PBE0-D3(BJ)//ωB97X-D3(BJ) run on the gas-phase dissociative ionization e⁻ + CF2ClI → CF2I + Cl⁺ + 2 e⁻ finished: 0 K thermochemical threshold energy = 16.27 eV
transition-state theory on optB88-vdW//r2SCAN+rVV10 run on amorphous SiO2 with 4.1 OH/nm², reaction O-H* + SiH3(NSi2H6) → O-SiH2(NSi2H6)* + H2, surface cell area 1.45 nm², p = 10 Pa (remark: r2SCAN+rVV10 missed its lab check on sticking probabilities; one patch of a glass that a learned potential made; the slab has a lower form; with estimated vibrations) finished: log₁₀ of the net reaction rate per surface site (s⁻¹) at 150 °C, side reactions ignored = -10.1, log₁₀ of the net reaction rate per surface site (s⁻¹) at 250 °C, side reactions ignored = -8.6, log₁₀ of the net reaction rate per surface site (s⁻¹) at 350 °C, side reactions ignored = -7.5, log₁₀ of the net reaction rate per surface site (s⁻¹) at 450 °C, side reactions ignored = -6.8
PBEsol + Landauer transport run on solute Cu at the Σ11 (332) [1-10] symmetric tilt boundary of a bcc Mo bicrystal, taking the place of molybdenum atoms, 4.3 solute atoms per square nanometre (remark: the same calculation in r2SCAN missed its lab check on pure metals' clean boundaries; may not be converged) finished: impurity-induced excess boundary resistance (resistance × area) = -0.052 fΩ m², specific resistance = 0.834 fΩ m², mean electron reflection probability = 50.9 %, areal Landauer conductance = 0.6110 ×10¹⁵ S/m²
r2SCAN run on Ta at the (11-21)[1-100] symmetric tilt grain boundary in hcp Ru, substituting on the most open Ru site, one solute atom per 0.84 nm² (remark: this method missed its lab check) finished: segregation energy relative to a substitutional site in bulk Ru (negative = favorable segregation) = -0.34 eV
r2SCAN+rVV10 run on tetragonal-phase (P4mm) PbTiO3(001) with SrO-terminated SrNbO3(001) top and bottom contacts shorted together, 17 cation planes thick, ending in TiO2, cubic perovskite SrNbO3 strained to fit the film, abrupt single-domain model, planes counted from the interface that the polarization points away from (remark: not checked against measurements) finished: out-of-plane polar displacement of cations relative to anions in cation layer 1 = 0.36 angstrom, out-of-plane polar displacement of cations relative to anions in cation layer 2 = 0.44 angstrom, out-of-plane polar displacement of cations relative to anions in cation layer 3 = 0.33 angstrom, out-of-plane polar displacement of cations relative to anions in cation layer 4 = 0.44 angstrom, out-of-plane polar displacement of cations relative to anions in cation layer 5 = 0.32 angstrom, out-of-plane polar displacement of cations relative to anions in cation layer 6 = 0.42 angstrom
r2SCAN run on monoclinic Ga2O3, substitutional C on the Ga site, Ga(tet) site, q = +1, relaxed off-site C configuration finished: smallest eigenvalue of the on-site force-constant matrix of C = 19.7 eV/Å², C self-force constant in the principal direction of intermediate stiffness = 61.4 eV/Å², on-site spring constant k_max of carbon in the direction of greatest stiffness = 66.8 eV/Å²
r2SCAN+rVV10 run on amorphous Hf2Si2O5N2, reaction Hf-N + NH3 → Hf-NH2 + H-N of one molecule with one Hf-N bond, at one 2 Å bond picked as typical, with the attacked Hf bonded to 5 O and 1 N, and the leaving N to 2 Si and 1 Hf at angles of 100° and 139° to the bond, at the transition state (remark: a learned potential made the glass; other bonds change too; the attacked bond doesn't fully break; a higher saddle may lie on the way) finished: attacked-Hf Bader charge = 2.56 e, AIM charge on the departing nitrogen atom = -2.04 e, QTAIM charge of the molecule's N atom = -1.38 e, transferred-H Bader charge = 0.46 e
CCSD(T)//ωB97X-D3(BJ) run on fragmentation of an isolated GaH2(AsH3) molecule into GaH2⁻ and AsH3 upon electron attachment (remark: not checked against measurements) finished: 0 K thermochemical threshold energy = -0.85 eV